{"formula": "KUNb6Cl18", "sg": "#146", "xc": "r2SCAN+U", "nearest neighbours (Nb–Cl) [Å]": 2.45, "nearest neighbours (U–Cl) [Å]": 2.76, "nearest neighbours (K–Cl) [Å]": 3.46}
{"formula": "LaRuSn2", "sg": "Cmcm", "xc": "r2SCAN", "nearest neighbours (Ru–Sn) [Å]": 2.76, "nearest neighbours (La–Ru) [Å]": 3.15}
{"formula": "FeAgAl2", "sg": "#123", "xc": "r2SCAN", "nearest neighbours (Fe–Al) [Å]": 2.49, "nearest neighbours (Ag–Al) [Å]": 2.79}
{"formula": "Y2AsSe", "sg": "#141", "xc": "r2SCAN", "nearest neighbours (Y–As) [Å]": 2.83, "nearest neighbours (Y–Se) [Å]": 2.89}
{"formula": "RbCeAuSe3", "sg": "#63", "xc": "r2SCAN+rVV10", "nearest neighbours (Au–Se) [Å]": 2.56, "nearest neighbours (Ce–Se) [Å]": 2.87, "nearest neighbours (Rb–Se) [Å]": 3.42}
{"formula": "BaNiZn3", "sg": "#221", "xc": "r2SCAN", "nearest neighbours (Ni–Zn) [Å]": 2.36, "nearest neighbours (Ba–Zn) [Å]": 3.34}
{"formula": "Pd8Au2As", "sg": "#123", "xc": "r2SCAN", "nearest neighbours (Pd–As) [Å]": 2.48, "nearest neighbours (Pd–Au) [Å]": 2.80, "nearest neighbours (Pd–Pd) [Å]": 2.82}
{"formula": "K2Mg2AsP", "sg": "#99", "xc": "r2SCAN+rVV10", "nearest neighbours (Mg–P) [Å]": 2.64, "nearest neighbours (Mg–As) [Å]": 2.69, "nearest neighbours (K–As) [Å]": 3.42}
{"formula": "YMg4Ag", "sg": "#189", "xc": "r2SCAN", "nearest neighbours (Mg–Ag) [Å]": 2.68, "nearest neighbours (Y–Ag) [Å]": 3.09}
{"formula": "CsTlB2Cl8", "sg": "#148", "xc": "r2SCAN+rVV10", "nearest neighbours (B–Cl) [Å]": 1.86, "nearest neighbours (Tl–Cl) [Å]": 3.25, "nearest neighbours (Cs–Cl) [Å]": 3.52}
{"formula": "C14H8Cl2N4O2", "sg": "#12", "xc": "r2SCAN+rVV10", "nearest neighbours (C–H) [Å]": 1.08, "nearest neighbours (C–N) [Å]": 1.32, "nearest neighbours (C–O) [Å]": 1.34, "nearest neighbours (C–C) [Å]": 1.38, "nearest neighbours (C–Cl) [Å]": 1.73}
{"formula": "Cs3Sc2PaSe6", "sg": "#12", "xc": "r2SCAN+rVV10", "nearest neighbours (Sc–Se) [Å]": 2.77, "nearest neighbours (Pa–Se) [Å]": 2.88, "nearest neighbours (Cs–Se) [Å]": 3.49}
{"formula": "Cd2(BO3)(OH)·H2O", "sg": "P1", "xc": "r2SCAN", "nearest neighbours (H–O) [Å]": 0.97, "nearest neighbours (B–O) [Å]": 1.36, "nearest neighbours (Cd–O) [Å]": 2.18}
{"formula": "LaBi2O4At", "sg": "#123", "xc": "r2SCAN", "nearest neighbours (Bi–O) [Å]": 2.26, "nearest neighbours (La–O) [Å]": 2.51, "nearest neighbours (Bi–At) [Å]": 3.74}
{"formula": "BaPt2Sb2", "sg": "P21/m", "xc": "r2SCAN", "nearest neighbours (Pt–Sb) [Å]": 2.70, "nearest neighbours (Ba–Pt) [Å]": 3.29}
{"formula": "VPd12", "sg": "#204", "xc": "r2SCAN", "nearest neighbours (V–Pd) [Å]": 2.62}